We ran r²SCAN+rVV10 on polar orthorhombic (Pca21) ZrO2 with In on 3.12% of the cation sites and Nb on 3.12% of the cation sites (stress-free, one quasi-random Zr30InNbO64 cell) and found that its average effective coordination number of In is 6.6, its mean In bond length is 2.201 angstrom, its average effective coordination number of Zr is 6.7, its mean Zr bond length is 2.145 angstrom, its average effective coordination number of Nb is 6.4 and its mean Nb bond length is 2.043 angstrom.

We ran r²SCAN+rVV10 on monoclinic (P21/c) Hf0.5Zr0.5O2 with In on 12.5% of the cation sites and Nb on 12.5% of the cation sites (stress-free, one quasi-random Hf12Zr12In4Nb4O64 cell) and found that its average effective coordination number of In is 6.5, its mean In bond length is 2.184 angstrom, its average effective coordination number of Hf is 6.7, its mean Hf bond length is 2.128 angstrom, its average effective coordination number of Zr is 6.7 and its mean Zr bond length is 2.136 angstrom.

We ran r²SCAN+rVV10 on polar Pca2₁ ZrO₂ with cation-site fractions of 12.5% In and 12.5% Ta (zero pressure, one Zr₂₄In₄Ta₄O₆₄ SQS) and found that its average effective coordination number of In is 6.5, its mean In bond length is 2.195 angstrom, its average effective coordination number of Zr is 6.7, its mean Zr bond length is 2.144 angstrom, its average effective coordination number of Ta is 6.5 and its mean Ta bond length is 2.039 angstrom.

We ran r²SCAN+rVV10 on (In, Ta):Hf₀.₅Zr₀.₅O₂, antipolar orthorhombic Pbca, In/(all cations) = 3.12%, Ta/(all cations) = 3.12% (zero pressure, one Hf₁₅Zr₁₅InTaO₆₄ SQS) and found that its average effective coordination number of In is 6.8, its mean In bond length is 2.205 angstrom, its average effective coordination number of Hf is 6.8, its mean Hf bond length is 2.135 angstrom, its average effective coordination number of Zr is 6.8 and its mean Zr bond length is 2.147 angstrom.

When polar orthorhombic (Pca21) Hf₀.₅Zr₀.₅O₂ with In on 18.8% of the cation sites and compensating vacancies on 4.69% of the O sites (zero pressure, one Hf₁₃Zr₁₃In₆O₆₁ SQS) is calculated with r²SCAN+rVV10 (remark: the polar phase is strongly distorted; a more distorted form of the stress-free polar phase is lower), the average effective coordination number of In is 6.3, the mean In bond length is 2.208 angstrom, the average effective coordination number of Hf is 6.6, the mean Hf bond length is 2.128 angstrom, the average effective coordination number of Zr is 6.4 and the mean Zr bond length is 2.131 angstrom.

When Hf₀.₅Zr₀.₅O₂:In,Ta (6.25 and 6.25 cat%, respectively) in the monoclinic P21/c phase (zero pressure, one Hf₁₄Zr₁₄In₂Ta₂O₆₄ SQS) is calculated with r²SCAN+rVV10, the average effective coordination number of In is 6.5, the mean In bond length is 2.188 angstrom, the average effective coordination number of Hf is 6.7, the mean Hf bond length is 2.127 angstrom, the average effective coordination number of Zr is 6.7 and the mean Zr bond length is 2.139 angstrom.

We ran r²SCAN+rVV10 on polar orthorhombic (Pca21) HfO₂ with In on 6.25% of the cation sites and compensating vacancies on 1.56% of the O sites ((111) film, equibiaxial strain 0%, one SQS realization, cell contents Hf₃₀In₂O₆₃) and found that its average effective coordination number of In is 6.1, its mean In bond length is 2.180 angstrom, its average effective coordination number of Hf is 6.7, its mean Hf bond length is 2.129 angstrom, its average effective coordination number of O is 3.4 and its mean O bond length is 2.131 angstrom.

We ran r²SCAN+rVV10 on monoclinic P21/c Hf₀.₅Zr₀.₅O₂ with 12.5% cation-site In doping and 3.12% of O sites vacant for charge compensation (zero pressure, one Hf₁₄Zr₁₄In₄O₆₂ SQS) and found that its average effective coordination number of In is 5.9, its mean In bond length is 2.169 angstrom, its average effective coordination number of Hf is 6.5, its mean Hf bond length is 2.118 angstrom, its average effective coordination number of Zr is 6.6 and its mean Zr bond length is 2.138 angstrom.

We ran r²SCAN+rVV10 on tetragonal (P42/nmc) ZrO2 with In on 12.5% of the cation sites and compensating vacancies on 3.12% of the O sites (stress-free, one quasi-random Zr28In4O62 cell) and found that its average effective coordination number of In is 6.1, its mean In bond length is 2.193 angstrom, its average effective coordination number of Zr is 6.7, its mean Zr bond length is 2.156 angstrom, its average effective coordination number of O is 3.4 and its mean O bond length is 2.159 angstrom.

We ran r²SCAN+rVV10 on polar orthorhombic (Pca21) ZrO₂ with In on 6.25% of the cation sites and compensating vacancies on 1.56% of the O sites ((001) film, equibiaxial strain -2%, one SQS realization, cell contents Zr₃₀In₂O₆₃) and found that its average effective coordination number of In is 6.1, its mean In bond length is 2.163 angstrom, its average effective coordination number of Zr is 6.7, its mean Zr bond length is 2.129 angstrom, its average effective coordination number of O is 3.4 and its mean O bond length is 2.129 angstrom.

We ran r²SCAN+rVV10 on anatase TiO₂ co-doped with 2 In on Ti and 2 F on O sites per 8 formula units (most stable ordering identified (P4̄21m), optimized at zero stress) (remark: not checked against measurements) and found that its effective CN of In atoms is 4.8, its maximum displacement of indium atoms from their ideal sites is 0.11 angstrom, its maximum displacement of oxygen atoms from their ideal sites is 0.41 angstrom and its maximum displacement of fluorine atoms from their ideal sites is 0.52 angstrom.

We ran r²SCAN+rVV10 on tetragonal (P42/nmc) HfO2 with In on 3.12% of the cation sites and Nb on 3.12% of the cation sites (stress-free, one quasi-random Hf30InNbO64 cell) and found that its average effective coordination number of In is 6.0, its mean In bond length is 2.175 angstrom, its average effective coordination number of Hf is 6.6, its mean Hf bond length is 2.136 angstrom, its average effective coordination number of Nb is 4.3 and its mean Nb bond length is 1.922 angstrom.

We ran r²SCAN+rVV10 on tetragonal (P42/nmc) ZrO2 with In on 6.25% of the cation sites and Ta on 6.25% of the cation sites (stress-free, one quasi-random Zr28In2Ta2O64 cell) and found that its average effective coordination number of In is 5.8, its mean In bond length is 2.173 angstrom, its average effective coordination number of Zr is 6.5, its mean Zr bond length is 2.148 angstrom, its average effective coordination number of Ta is 5.6 and its mean Ta bond length is 2.002 angstrom.

We ran r²SCAN+rVV10 on TiO₂ in the rutile structure with In on 1 of the Ti sites and Cl on 1 of the O sites in 8 formula units (minimum-energy configuration among those examined, no residual stress, sp. gr. Cm) (remark: not checked against measurements) and found that its effective CN of In atoms is 6, its maximum displacement of indium atoms from their ideal sites is 0.04 angstrom, its maximum displacement of oxygen atoms from their ideal sites is 0.23 angstrom and its maximum displacement of chlorine atoms from their ideal sites is 0.08 angstrom.

We ran r²SCAN+rVV10 on monoclinic P21/c HfO₂ with 6.25% cation-site In doping and 1.56% of O sites vacant for charge compensation (zero pressure, one Hf₃₀In₂O₆₃ SQS) and found that its average effective coordination number of In is 6.1, its mean In bond length is 2.168 angstrom, its average effective coordination number of Hf is 6.7, its mean Hf bond length is 2.124 angstrom, its average effective coordination number of O is 3.4 and its mean O bond length is 2.127 angstrom.

We ran r²SCAN+rVV10 on HfO₂:In,Ta (6.25 and 6.25 cat%, respectively) in the monoclinic P21/c phase (zero pressure, one Hf₂₈In₂Ta₂O₆₄ SQS) and found that its average effective coordination number of In is 6.5, its mean In bond length is 2.185 angstrom, its average effective coordination number of Hf is 6.7, its mean Hf bond length is 2.125 angstrom, its average effective coordination number of Ta is 6.6 and its mean Ta bond length is 2.044 angstrom.